According to DFT-LDA, w-Al₀.₇₅Sc₀.₂₅N:B with B at 4.17% of cation sites (fully relaxed, single Al₃₄Sc₁₂B₂N₄₈ SQS, single domain) (remark: the same calculation in r2SCAN+rVV10 missed its lab check) has a piezoelectric constant d33 of 19.3 pm/V, a piezoelectric constant d31 of -7.1 pm/V, a piezoelectric constant d15 of -2.5 pm/V and a piezoelectric constant d33,f of a clamped film (along c) of 10.85 pm/V.